LDA run on CrSbS3 in Pnma, (001) surface, 18.8 Å film finished: total magnetic moment per atom = 0.60 μ_B/atom